{"compound": "hydroxylated (101) surface of α-cristobalite SiO₂, 4.9 OH nm⁻², all single silanols", "system": "reaction O-HfCl3* + H2Se → O-HfCl2(SeH)* + HCl (co-reactant's ligand exchange; following O-H* + HfCl4 → O-HfCl3* + HCl; the grafted Hf is bonded to one O and one OH of the surface), 1.63 nm² surface cell", "method": "r2SCAN+rVV10", "remark": "not checked against measurements", "adsorption energy before reaction (negative if bound) [eV]": -0.51, "reaction energy (from the separated reactants to the separated products) [eV]": 0.61, "reaction energy (from the separated reactants to the separated products, at the best site found) [eV]": 0.54, "reaction energy (from the separated reactants to the adsorbed products, before desorption) [eV]": 0.26, "desorption energy of the gaseous product [eV]": 0.35}
{"compound": "Si(100)-(2×1), with one Cl on each dimer atom", "system": "etch step (*Ge)(*Si)(*SiCl)SiCl + HCl(g) → (*Ge)(*SiCl)SiCl2 + *SiH (HCl breaking the Si-Si back bond; Ge in place of one of the site's Si neighbours), 1.18 nm² cell", "method": "HSE06-D3(BJ)//r2SCAN+rVV10", "remark": "not checked against measurements", "adsorption energy before reaction (negative if bound) [eV]": -0.17, "reaction energy (from the separated reactants to the product) [eV]": 0.17}
{"compound": "hydrogen-passivated Si₀.₅Ge₀.₅(100)-2×1 surface with a single H bonded to every dimer atom", "system": "etch step (*Ge)(*GeH)(*Si)Si(OH) + H2O(g) → (*Ge)(*Si)Si(OH)2 + *GeH2 (H2O breaking the Si-Ge dimer bond), initial coordination shell of Si: O at 1.66 Å, Si at 2.36 Å, two Ge at 2.40 and 2.46 Å, rupture of the 2.46 Å bond, supercell area 1.22 nm²", "method": "HSE06-D3(BJ)//r2SCAN+rVV10 with a ωB97M-V cluster correction", "remark": "not checked against measurements; one random arrangement of the alloy", "adsorption energy before reaction (negative if bound) [eV]": -0.43, "reaction energy (from the separated reactants to the product) [eV]": -1.12}
{"compound": "β-Si3N4(10-10) with 4.5 NH2 and 4.5 NH per nm²", "system": "etch step (*N)3Si(NH2) + HF(g) → (*N)3SiF + NH3(g) (HF replacing NH2), 1.32 nm² cell", "method": "rev-vdW-DF2//r2SCAN+rVV10", "remark": "not checked against measurements", "adsorption energy before reaction (negative if bound) [eV]": -0.85, "reaction energy (from the separated reactants to the separated products) [eV]": -0.92, "reaction energy (from the separated reactants to the separated products, at the best site found) [eV]": -1.03, "reaction energy (from the separated reactants to the adsorbed products, before desorption) [eV]": -1.32, "desorption energy of the gaseous product [eV]": 0.40}